F-covered W(110) at a coverage of 3.5 F atoms/nm², starting from the clean surface, reaction HF(g) → F(surface) + 1/2 H2(g), A = 0.85 nm² per surface cell; r²SCAN+rVV10 (remark: this method missed its lab check); mean reaction energy (from zero up to this coverage): -1.38 eV